Q: What does ωB97M-V//ωB97X-D3(BJ) give for the formation of Cl⁺ and Ti(GeH3)Cl2 by cleavage of the rearranged molecular ion Ti(GeH3)Cl3⁺ in the gas phase (remark: not checked against measurements)?
A: The dissociation energy at 0 K is 9.16 eV.

Q: What does ωB97M-V//ωB97X-D3(BJ) give for the dissociation of WClBr4⁻ into WBr4⁻ and Cl in the gas phase (remark: not checked against measurements; far from the other functionals)?
A: The dissociation energy at 0 K is 3.78 eV.

Q: What does ωB97M-V//ωB97X-D3(BJ) give for the gas-phase dissociation AlMe(OH)2⁻ → AlMe(OH) + OH⁻ (remark: not checked against measurements; the ion is at best metastable)?
A: The dissociation energy at 0 K is 3.70 eV.

Task: estimate the ωB97M-V//ωB97X-D3(BJ) result for the gas-phase dissociation GeCl2(NEt2)⁺ → GeCl(NEt2)⁺ + Cl (remark: not checked against measurements; the ion is at best metastable).
Answer: dissociation energy at 0 K 2.84 eV

Task: estimate the ωB97M-V//ωB97X-D3(BJ) result for the gas-phase dissociation RhF(NH2)⁻ → Rh(NH2)⁻ + F (remark: not checked against measurements; spin-contaminated).
Answer: dissociation energy at 0 K 5.47 eV

Task: estimate the ωB97M-V//ωB97X-D3(BJ) result for the gas-phase dissociation Sn(tBu)(NMe2)⁺ → Sn(NMe2)⁺ + tBu (remark: not checked against measurements).
Answer: dissociation energy at 0 K 1.22 eV

Q: What does ωB97M-V//ωB97X-D3(BJ) give for the gas-phase dissociation GeCl(OEt)⁻ → Ge(OEt) + Cl⁻ (remark: not checked against measurements)?
A: The dissociation energy at 0 K is 1.51 eV.

Q: What does ωB97M-V//ωB97X-D3(BJ) give for the dissociation of FeCl(CO)⁻ into Fe(CO)⁻ and Cl in the gas phase (remark: not checked against measurements; spin-contaminated)?
A: The dissociation energy at 0 K is 5.43 eV.

Task: estimate the ωB97M-V//ωB97X-D3(BJ) result for the Sn(OH)2⁺ + F dissociation pathway of isolated SnF(OH)2⁺ (remark: not checked against measurements).
Answer: dissociation energy at 0 K 3.65 eV

Q: What does ωB97M-V//ωB97X-D3(BJ) give for the gas-phase dissociation In(NH3)⁺ → In + NH3⁺ (remark: not checked against measurements)?
A: The dissociation energy at 0 K is 5.44 eV.

Task: estimate the ωB97M-V//ωB97X-D3(BJ) result for gas-phase bond cleavage in TaF3(OH)⁻ yielding TaF2(OH) + F⁻ (remark: not checked against measurements).
Answer: dissociation energy at 0 K 3.88 eV

Q: What does ωB97M-V//ωB97X-D3(BJ) give for the gas-phase dissociation BH2Ph⁻ → BHPh + H⁻ (remark: not checked against measurements)?
A: The dissociation energy at 0 K is 4.25 eV.

Task: estimate the ωB97M-V//ωB97X-D3(BJ) result for the gas-phase dissociation VCp⁻ → V + Cp⁻ (remark: not checked against measurements; a ground state's spin is unsure).
Answer: dissociation energy at 0 K 2.00 eV

Q: What does ωB97M-V//ωB97X-D3(BJ) give for the gas-phase dissociation SiMe2F⁻ → SiMe2⁻ + F (remark: not checked against measurements)?
A: The dissociation energy at 0 K is 6.29 eV.

Task: estimate the ωB97M-V//ωB97X-D3(BJ) result for the reaction BCl2(NH2)⁺(g) → BCl2⁺(g) + NH2(g) (remark: not checked against measurements).
Answer: dissociation energy at 0 K 2.49 eV

Task: estimate the ωB97M-V//ωB97X-D3(BJ) result for the gas-phase dissociation AlMe2(acac)⁺ → AlMe(acac) + CH3⁺ (acac: acetylacetonato) (remark: not checked against measurements).
Answer: dissociation energy at 0 K 5.59 eV